We ran DFT (r2SCAN) on trigonal SrZrP2O8 (No. 164) and found that its calculated VBM–CBM gap is 4.3 eV. Experiment gives HfO2 (phase not stated) a band gap of 5.8 eV (approximate value). We ran sX-LDA on tetragonal HfO2 (hafnium(IV) oxide) (No. 137) and found that its calculated VBM–CBM gap is 6.0 eV. When orthorhombic ordered Ta1.5Nb2.5Pt (No. 38) is calculated with DFT (r2SCAN), the mean atomic volume is 17 A^3/atom. We ran DFT (r2SCAN) on cubic ZrFe4Au (No. 216) and found that its electronic density of states near the Fermi level (within about 0.2 eV) is 0.451 states/eV per atom, its spin polarization P close to the Fermi level is -21.14 % and its largest atomic spin magnetic moment is 2.652 μ_B. When trigonal Sc3In2GaN6 (No. 164) is calculated with DFT (r2SCAN), the orientationally averaged effective hole mass (harmonic average) is 0.636 m₀. We ran DFT (r2SCAN) on monoclinic SrW2O6 (No. 12) (-0.5% biaxial strain parallel to (001)) (remark: without LO-TO splitting) and found that its ω_max(Γ) is 781 cm-1. When Cd2Zn3S2Te3 (R3m) (+1.6% biaxial strain in the (0001) plane) is calculated with hybrid DFT (HSE06) (remark: without LO-TO splitting), the ω_max(Γ) is 310 cm-1. When Hf2ZrSe4Te2 (P3m1) (at 3 GPa) is calculated with rev-vdW-DF2, the electronic density of states near the Fermi level (within about 0.2 eV) is 0.255 states/eV per atom. When tetragonal Ca8Cd3Ag (No. 89) is calculated with hybrid DFT (HSE06), the calculated VBM–CBM gap is 0.0 eV. When BaAuInGe2 (I-4m2) is calculated with HSE03, the electronic density of states near the Fermi level (within about 0.2 eV) is 0.221 states/eV per atom. When tetragonal NbPt2 (No. 139) is calculated with rev-vdW-DF2, the calculated VBM–CBM gap is 0.0 eV. We ran DFT (r2SCAN) on Rb2YScSeS3 (Pm) and found that its formation energy from the elements is -2.1 eV per atom.